Computed values

formula & symmetry & method & remark & formation energy per atom [eV per atom] \\
\hline
orthorhombic Ir2V & Cmcm, no. 63 & MS1 & doubtful: it includes the strain energy of another functional's geometry & -0.48 \\
Cs3KAg2As2 & Pm & r²SCAN & - & -0.48 \\
orthorhombic Mg2Sr2SiGe & Ima2, no. 46 & r²SCAN & - & -0.56 \\
Ta6GeSb & Pm-3 & DFT-LDA & - & -0.15 \\